Computed values

compound & functional & remark & result \\
\hline
amorphous Mo$_{50}$Nb$_{32}$Ni$_{18}$ alloy & r2SCAN & a learned potential made the glass; some cells are partly ordered & isochoric specific heat capacity from harmonic phonons at 500 K 0.277 J/g·K; isochoric specific heat capacity from harmonic phonons at 600 K 0.278 J/g·K \\
a-Ge$_{21}$Sb$_{29}$S$_{50}$ & r2SCAN+rVV10 & a learned potential made the glass & isochoric specific heat capacity from harmonic phonons at 500 K 0.363 J/g·K; isochoric specific heat capacity from harmonic phonons at 600 K 0.367 J/g·K \\
amorphous Sb19As9Se72 & r2SCAN+rVV10 & a learned potential made the glass & isochoric specific heat capacity from harmonic phonons at 500 K 0.283 J/g·K; isochoric specific heat capacity from harmonic phonons at 600 K 0.285 J/g·K \\
amorphous Sb36Ge14Te50 & r2SCAN+rVV10 & a learned potential made the glass & isochoric specific heat capacity from harmonic phonons at 100 K 0.175 J/g·K; isochoric specific heat capacity from harmonic phonons at 150 K 0.193 J/g·K; isochoric specific heat capacity from harmonic phonons at 200 K 0.201 J/g·K; isochoric specific heat capacity from harmonic phonons at 250 K 0.205 J/g·K; isochoric specific heat capacity from harmonic phonons at room temperature 0.207 J/g·K; isochoric specific heat capacity from harmonic phonons at 400 K 0.209 J/g·K \\
a-Si$_{60}$N$_{19}$H$_{21}$ (at.%, ρ = 2.312 g/cm³) & r2SCAN+rVV10 & a learned potential made the glass & isochoric specific heat capacity from harmonic phonons at 100 K 0.267 J/g·K; isochoric specific heat capacity from harmonic phonons at 150 K 0.437 J/g·K; isochoric specific heat capacity from harmonic phonons at 200 K 0.580 J/g·K; isochoric specific heat capacity from harmonic phonons at 250 K 0.695 J/g·K; isochoric specific heat capacity from harmonic phonons at room temperature 0.785 J/g·K; isochoric specific heat capacity from harmonic phonons at 400 K 0.913 J/g·K \\
a-(In$_2$O$_3$)$_{0.695}$(WO$_3$)$_{0.305}$ & r2SCAN+rVV10 & a learned potential made the glass & isochoric specific heat capacity from harmonic phonons at 500 K 0.400 J/g·K; isochoric specific heat capacity from harmonic phonons at 600 K 0.412 J/g·K \\
amorphous Sn50Ge28W17Al5 oxide & r2SCAN+rVV10 & a learned potential made the glass & isochoric specific heat capacity from harmonic phonons at 500 K 0.466 J/g·K; isochoric specific heat capacity from harmonic phonons at 600 K 0.485 J/g·K \\
a-(B$_2$O$_3$)$_{0.521}$(P$_2$O$_5$)$_{0.188}$(CaO)$_{0.291}$ & r2SCAN+rVV10 & a learned potential made the glass & isochoric specific heat capacity from harmonic phonons at 100 K 0.306 J/g·K; isochoric specific heat capacity from harmonic phonons at 150 K 0.456 J/g·K; isochoric specific heat capacity from harmonic phonons at 200 K 0.585 J/g·K; isochoric specific heat capacity from harmonic phonons at 250 K 0.697 J/g·K; isochoric specific heat capacity from harmonic phonons at room temperature 0.794 J/g·K; isochoric specific heat capacity from harmonic phonons at 400 K 0.947 J/g·K \\
amorphous Si91Zr9 oxynitride with 39% N & r2SCAN+rVV10 & a learned potential made the glass & isochoric specific heat capacity from harmonic phonons at 500 K 0.882 J/g·K; isochoric specific heat capacity from harmonic phonons at 600 K 0.942 J/g·K \\
a-(PbO)$_{0.588}$(Bi$_2$O$_3$)$_{0.176}$(BaO)$_{0.235}$ & r2SCAN+rVV10 & a learned potential made the glass & isochoric specific heat capacity from harmonic phonons at 100 K 0.137 J/g·K; isochoric specific heat capacity from harmonic phonons at 150 K 0.172 J/g·K; isochoric specific heat capacity from harmonic phonons at 200 K 0.195 J/g·K; isochoric specific heat capacity from harmonic phonons at 250 K 0.211 J/g·K; isochoric specific heat capacity from harmonic phonons at room temperature 0.221 J/g·K; isochoric specific heat capacity from harmonic phonons at 400 K 0.233 J/g·K \\
amorphous Hf40Ta23Te37 oxide & r2SCAN+rVV10 & a learned potential made the glass & isochoric specific heat capacity from harmonic phonons at 100 K 0.138 J/g·K; isochoric specific heat capacity from harmonic phonons at 150 K 0.199 J/g·K; isochoric specific heat capacity from harmonic phonons at 200 K 0.244 J/g·K; isochoric specific heat capacity from harmonic phonons at 250 K 0.279 J/g·K; isochoric specific heat capacity from harmonic phonons at room temperature 0.305 J/g·K; isochoric specific heat capacity from harmonic phonons at 400 K 0.338 J/g·K \\
amorphous B57Li35Al8 oxide & r2SCAN+rVV10 & a learned potential made the glass & isochoric specific heat capacity from harmonic phonons at 500 K 1.39 J/g·K; isochoric specific heat capacity from harmonic phonons at 600 K 1.49 J/g·K \\
a-(TiO$_2$)$_{0.936}$(La$_2$O$_3$)$_{0.064}$ & r2SCAN+rVV10 & a learned potential made the glass & isochoric specific heat capacity from harmonic phonons at 100 K 0.225 J/g·K; isochoric specific heat capacity from harmonic phonons at 150 K 0.359 J/g·K; isochoric specific heat capacity from harmonic phonons at 200 K 0.465 J/g·K; isochoric specific heat capacity from harmonic phonons at 250 K 0.544 J/g·K; isochoric specific heat capacity from harmonic phonons at room temperature 0.603 J/g·K; isochoric specific heat capacity from harmonic phonons at 400 K 0.679 J/g·K \\
Hf$_{0.57}$Zr$_{0.23}$Ta$_{0.15}$Si$_{0.05}$O$_{2.075}$ glass & r2SCAN+rVV10 & a learned potential made the glass & isochoric specific heat capacity from harmonic phonons at 100 K 0.128 J/g·K; isochoric specific heat capacity from harmonic phonons at 150 K 0.192 J/g·K; isochoric specific heat capacity from harmonic phonons at 200 K 0.243 J/g·K; isochoric specific heat capacity from harmonic phonons at 250 K 0.281 J/g·K; isochoric specific heat capacity from harmonic phonons at room temperature 0.309 J/g·K; isochoric specific heat capacity from harmonic phonons at 400 K 0.346 J/g·K \\
amorphous Al57Si23K20 oxide & r2SCAN+rVV10 & a learned potential made the glass; the cells have voids & isochoric specific heat capacity from harmonic phonons at 500 K 0.956 J/g·K; isochoric specific heat capacity from harmonic phonons at 600 K 1.01 J/g·K \\
amorphous Fe$_{56}$Cr$_{18}$B$_{26}$ alloy & r2SCAN & a learned potential made the glass & isochoric specific heat capacity from harmonic phonons at 100 K 0.230 J/g·K; isochoric specific heat capacity from harmonic phonons at 150 K 0.337 J/g·K; isochoric specific heat capacity from harmonic phonons at 200 K 0.405 J/g·K; isochoric specific heat capacity from harmonic phonons at 250 K 0.450 J/g·K; isochoric specific heat capacity from harmonic phonons at room temperature 0.480 J/g·K; isochoric specific heat capacity from harmonic phonons at 400 K 0.516 J/g·K \\
Si$_{0.43}$La$_{0.24}$Nb$_{0.19}$Al$_{0.14}$O$_{1.905}$ glass & r2SCAN+rVV10 & a learned potential made the glass & isochoric specific heat capacity from harmonic phonons at 100 K 0.207 J/g·K; isochoric specific heat capacity from harmonic phonons at 150 K 0.309 J/g·K; isochoric specific heat capacity from harmonic phonons at 200 K 0.390 J/g·K; isochoric specific heat capacity from harmonic phonons at 250 K 0.455 J/g·K; isochoric specific heat capacity from harmonic phonons at room temperature 0.506 J/g·K; isochoric specific heat capacity from harmonic phonons at 400 K 0.579 J/g·K \\
a-(ZrO$_2$)$_{0.705}$(Ta$_2$O$_5$)$_{0.136}$(HfO$_2$)$_{0.159}$ & r2SCAN+rVV10 & a learned potential made the glass & isochoric specific heat capacity from harmonic phonons at 500 K 0.435 J/g·K; isochoric specific heat capacity from harmonic phonons at 600 K 0.450 J/g·K \\
amorphous Ti78Hf22 oxide & r2SCAN+rVV10 & a learned potential made the glass & isochoric specific heat capacity from harmonic phonons at 500 K 0.606 J/g·K; isochoric specific heat capacity from harmonic phonons at 600 K 0.629 J/g·K \\
a-(Al$_2$O$_3$)$_{0.38}$(La$_2$O$_3$)$_{0.278}$(Y$_2$O$_3$)$_{0.194}$(HfO$_2$)$_{0.148}$ & r2SCAN+rVV10 & a learned potential made the glass & isochoric specific heat capacity from harmonic phonons at 100 K 0.180 J/g·K; isochoric specific heat capacity from harmonic phonons at 150 K 0.269 J/g·K; isochoric specific heat capacity from harmonic phonons at 200 K 0.339 J/g·K; isochoric specific heat capacity from harmonic phonons at 250 K 0.390 J/g·K; isochoric specific heat capacity from harmonic phonons at room temperature 0.429 J/g·K; isochoric specific heat capacity from harmonic phonons at 400 K 0.479 J/g·K \\
amorphous Ge6S57Se37 & r2SCAN+rVV10 & a learned potential made the glass & isochoric specific heat capacity from harmonic phonons at 100 K 0.284 J/g·K; isochoric specific heat capacity from harmonic phonons at 150 K 0.352 J/g·K; isochoric specific heat capacity from harmonic phonons at 200 K 0.394 J/g·K; isochoric specific heat capacity from harmonic phonons at 250 K 0.419 J/g·K; isochoric specific heat capacity from harmonic phonons at room temperature 0.436 J/g·K; isochoric specific heat capacity from harmonic phonons at 400 K 0.454 J/g·K \\
a-Si$_{0.92}$B$_{0.08}$O$_{0.603}$N$_{0.905}$ & r2SCAN+rVV10 & a learned potential made the glass & isochoric specific heat capacity from harmonic phonons at 500 K 0.976 J/g·K; isochoric specific heat capacity from harmonic phonons at 600 K 1.05 J/g·K \\
amorphous As16Se78Te6 & r2SCAN+rVV10 & a learned potential made the glass & isochoric specific heat capacity from harmonic phonons at 500 K 0.302 J/g·K; isochoric specific heat capacity from harmonic phonons at 600 K 0.303 J/g·K \\
a-(SnO$_2$)$_{0.377}$(In$_2$O$_3$)$_{0.182}$(ZnO)$_{0.325}$(Ga$_2$O$_3$)$_{0.117}$ & r2SCAN+rVV10 & a learned potential made the glass & isochoric specific heat capacity from harmonic phonons at 100 K 0.179 J/g·K; isochoric specific heat capacity from harmonic phonons at 150 K 0.262 J/g·K; isochoric specific heat capacity from harmonic phonons at 200 K 0.325 J/g·K; isochoric specific heat capacity from harmonic phonons at 250 K 0.372 J/g·K; isochoric specific heat capacity from harmonic phonons at room temperature 0.406 J/g·K; isochoric specific heat capacity from harmonic phonons at 400 K 0.449 J/g·K \\
amorphous Fe53Co33Y14 & r2SCAN & a learned potential made the glass & isochoric specific heat capacity from harmonic phonons at 500 K 0.395 J/g·K; isochoric specific heat capacity from harmonic phonons at 600 K 0.398 J/g·K \\
a-(SiO$_2$)$_{0.8}$(B$_2$O$_3$)$_{0.143}$(ZrO$_2$)$_{0.057}$ & r2SCAN+rVV10 & a learned potential made the glass & isochoric specific heat capacity from harmonic phonons at 100 K 0.270 J/g·K; isochoric specific heat capacity from harmonic phonons at 150 K 0.413 J/g·K; isochoric specific heat capacity from harmonic phonons at 200 K 0.536 J/g·K; isochoric specific heat capacity from harmonic phonons at 250 K 0.640 J/g·K; isochoric specific heat capacity from harmonic phonons at room temperature 0.729 J/g·K; isochoric specific heat capacity from harmonic phonons at 400 K 0.869 J/g·K \\
a-(B$_2$O$_3$)$_{0.444}$(Al$_2$O$_3$)$_{0.143}$(MgO)$_{0.286}$(SiO$_2$)$_{0.127}$ & r2SCAN+rVV10 & a learned potential made the glass & isochoric specific heat capacity from harmonic phonons at 500 K 1.14 J/g·K; isochoric specific heat capacity from harmonic phonons at 600 K 1.22 J/g·K \\
amorphous Si57C31N12 at 2.736 g/cm³ & r2SCAN+rVV10 & a learned potential made the glass & isochoric specific heat capacity from harmonic phonons at 500 K 0.959 J/g·K; isochoric specific heat capacity from harmonic phonons at 600 K 1.01 J/g·K \\
amorphous Zr59Si41 oxide & r2SCAN+rVV10 & a learned potential made the glass & isochoric specific heat capacity from harmonic phonons at 100 K 0.202 J/g·K; isochoric specific heat capacity from harmonic phonons at 150 K 0.315 J/g·K; isochoric specific heat capacity from harmonic phonons at 200 K 0.405 J/g·K; isochoric specific heat capacity from harmonic phonons at 250 K 0.475 J/g·K; isochoric specific heat capacity from harmonic phonons at room temperature 0.529 J/g·K; isochoric specific heat capacity from harmonic phonons at 400 K 0.604 J/g·K \\
amorphous Si61Y39 oxide & r2SCAN+rVV10 & a learned potential made the glass & isochoric specific heat capacity from harmonic phonons at 100 K 0.226 J/g·K; isochoric specific heat capacity from harmonic phonons at 150 K 0.345 J/g·K; isochoric specific heat capacity from harmonic phonons at 200 K 0.439 J/g·K; isochoric specific heat capacity from harmonic phonons at 250 K 0.514 J/g·K; isochoric specific heat capacity from harmonic phonons at room temperature 0.574 J/g·K; isochoric specific heat capacity from harmonic phonons at 400 K 0.662 J/g·K \\
a-As$_{35}$Te$_{53}$S$_{12}$ & r2SCAN+rVV10 & a learned potential made the glass & isochoric specific heat capacity from harmonic phonons at 500 K 0.251 J/g·K; isochoric specific heat capacity from harmonic phonons at 600 K 0.253 J/g·K \\
a-(SiO$_2$)$_{0.732}$(ZrO$_2$)$_{0.237}$(P$_2$O$_5$)$_{0.031}$ & r2SCAN+rVV10 & a learned potential made the glass; the cells have voids & isochoric specific heat capacity from harmonic phonons at 500 K 0.806 J/g·K; isochoric specific heat capacity from harmonic phonons at 600 K 0.854 J/g·K \\